Computed values

Calculations on trigonal RaP$_{2}$O$_{6}$ [No. 162] with DFT (PBEsol) yield a minimum optical phonon frequency ω$_{min}$ at the Γ point (imaginary modes negative) of 89.42 cm-1, an average electronic part of the relative permittivity of 3.335, a direction-averaged n(0) of 1.826 and a n$_{e}$ − n$_{o}$ of 0.007.
With DFT (PBEsol), we obtain for C15 TiCr$_{2}$ a minimum optical phonon frequency ω$_{min}$ at the Γ point (imaginary modes negative) of 235.2 cm-1.
Calculations on orthorhombic intermetallic HfNb$_{5}$ [No. 65] (constrained to the TaNb$_{5}$ lattice) with hybrid DFT (HSE06) yield a minimum optical phonon frequency ω$_{min}$ at the Γ point (imaginary modes negative) of 85.22 cm-1.
Calculations on tetragonal intermetallic HfNb$_{2}$Mo [No. 123] (+4.5% [001]/[100] shear strain) with DFT (r2SCAN) yield a minimum optical phonon frequency ω$_{min}$ at the Γ point (imaginary modes negative) of 105.8 cm-1.